Computed values

Crystal; Space group; Case; Method; Remark; Result
Ag3Cu3Pt; Cmcm; (100)-plane biaxial strain: -0.5%; r²SCAN; -; "DOS near E_F (about ±0.4 eV) 0.280 states/eV per atom; total energy per atom referenced to zero strain 0.501 meV per atom; average in-plane stress (tensile positive) -0.975 GPa"
MoAsP; Pca2_1; (001)-plane biaxial strain: +2%; MS0; -; DOS near E_F (about ±0.4 eV) 0.236 states/eV per atom
Mg4NiPtS8; C2/m; uniaxial strain ε = -0.8% along [100]; PBEsol; doubtful: the average over energy may be far from the value at the Fermi level itself, and can even change the other way; DOS near E_F (about ±0.4 eV) 0.370 states/eV per atom
Ti2Se3Te; P-6m2; uniaxial strain ε = +1.2% along [0001]; r²SCAN+D3(BJ); -; "DOS near E_F (about ±0.4 eV) 0.541 states/eV per atom; total energy per atom referenced to zero strain 0.210 meV per atom; uniaxial tensile stress (negative in compression) 0.381 GPa"
BaAg2; Imma; on the lattice of BaZn2; HLE17; -; DOS near E_F (about ±0.4 eV) 0.468 states/eV per atom
Ti4ZnRh; P4/nmm; -; WC; -; DOS near E_F (about ±0.4 eV) 0.759 states/eV per atom
Nb15V; Cmmm; +4.5% shear deformation between [001] and [100]; WC; -; DOS near E_F (about ±0.4 eV) 1.413 states/eV per atom
Ni6CuAgIn4; I4/mmm; on the lattice of Ni6CuAgAl4; HSE06; -; DOS near E_F (about ±0.4 eV) 0.289 states/eV per atom